DFT results

Compound  Space group  Functional  Result
SnGeSi2O8  Cmm2  PBE+rVV10L  calculated direct band gap 2.171 eV
BaCaV2O6  P4/mmm  SevenNet-0 (machine-learned potential)  polycrystalline shear modulus in the Voigt-Reuss-Hill approximation 48.36 GPa; Young's modulus (Voigt–Reuss–Hill average) 130.7 GPa; C11 171.3 GPa; C12 119.2 GPa; C13 132.3 GPa; C33 232.7 GPa